According to r²SCAN+rVV10, the reaction Hf(NMe2)4 → HfC8H24N4(H)* (in which the surface's O-H bond parts, with what it took from the surface in brackets; Hf(NMe2)4 = tetrakis(dimethylamido)hafnium) at a full inhibitor layer of isopropanol (bound by iPrOH + OH* → C3H7O* + H2O; 5.0 per nm²), less one molecule per cell, on a-HfO₂ (6.7 OH/nm²) (1.19 nm² surface unit cell) (remark: one patch of a glass that a learned potential made) has a reacting N-H distance at the transition state of 1.27 Å and a reacting O-H distance at the transition state of 1.25 Å.
According to rev-vdW-DF2//r²SCAN+rVV10, the reaction [C8H17S]* + Mo(CO)6 → [C8H17S]Mo(CO)5* + CO at a full inhibitor layer of 1-octanethiol (bound by OctSH → C8H17S* + ½ H2; 5.6 per nm²) on bare TiN(100) (1.78 nm² cell) (remark: not checked against measurements; from a constrained structure, not a true saddle) has a transition-state energy (relative to the separated reactants) of 9.53 eV and an activation barrier (from the adsorbed state) of 9.79 eV.